Computed values

We ran rev-vdW-DF2 on MoO2F on Mo(110) with 16.9 preadsorbed Si atoms per nm² (periodic surface cell of 1.12 square nanometres) (remark: the surface itself rearranges; the layer rearranges into a higher form than its reference, and a lower one may exist; an adsorbed state may be short-lived) and found that its shortest bond from adsorbate Mo to surface Si is 2.36 Å, its shortest bond from adsorbate O to surface Si is 1.72 Å, its Mo-F bond length within the adsorbate is 1.89 Å and its longest Mo-O bond length within the adsorbate is 2.32 Å.
We ran rev-vdW-DF2 on Mo(CH3C(CH2)(CH3)N)((CH3)3CN)(N(CH3)2)2 adsorbed on Si-terminated tetragonal MoSi2(112) and found that its shortest bond from adsorbate Mo to surface Si is 3.07 Å, its shortest bond from adsorbate Mo to surface Mo is 3.29 Å, its shortest bond from adsorbate C to surface Si is 1.94 Å, its shortest bond from adsorbate N to surface Si is 1.88 Å, its longest C-C bond length within the adsorbate is 1.56 Å and its longest Mo-N bond length within the adsorbate is 2.27 Å.